Simulation summary

r2SCAN gives Ag on Zr's site in Pb2ZrTiO6 (space group R3m) (remark: this charge state isn't settled) a Bader charge of the Ag atom in charge state -1 of 1.22 e.
r2SCAN+rVV10 predicts that Ag_Bi in rhombohedral bismuth telluride (space group No. 166) has a Bader charge of the Ag atom in charge state -1 of 0.23 e and a Bader charge of the Ag atom in charge state -2 of 0.14 e.